DFT results

We ran DFT-r2SCAN on NiAs-type AlAs (P6_3/mmc, no. 194) and found that its average Bader charge of Al is 2.00 e and its average Bader charge of As is -2.00 e.
When PdGeTe4 (P2/m) is calculated with r²SCAN+rVV10, the average Bader charge of Pd is -0.16 e, the average Bader charge of Ge is 0.35 e and the average Bader charge of Te is -0.05 e.